{"formula": "hcp Cd", "case": "+1.6% uniaxial strain along [0001]", "xc": "PBE", "DOS near E_F (about ±0.2 eV) [states/eV per atom]": 0.247, "mean Fermi velocity ⟨v_F⟩ [10⁵ m/s]": 13.50, "directionally averaged bare plasma frequency [eV]": 7.742, "Drude ħω_p (ab-plane component) [eV]": 7.705, "Drude plasma frequency for light polarized along c [eV]": 7.816, "ρ × λ (directional average) [10⁻¹⁶ Ω m²]": 12.28}
{"formula": "LiI", "sg": "Fm-3m, No. 225", "xc": "LDA", "static k value": 13, "experiment": "static permittivity = 16.85"}
{"formula": "WMo3", "sg": "P4/mmm", "case": "on the lattice of NbMo3", "xc": "PBEsol", "(ρλ)_ab [10⁻¹⁶ Ω m²]": 6.739, "(ρλ)_c [10⁻¹⁶ Ω m²]": 6.697}
{"formula": "ordered AlP0.5As0.5", "sg": "P-4m2, No. 115", "case": "-1% biaxial strain in the (001) plane", "xc": "PBEsol", "longitudinal sound speed in the polycrystalline material [km/s]": 6.713, "polycrystalline shear wave velocity [km/s]": 3.710, "Θ_D (elastic) [K]": 443.2}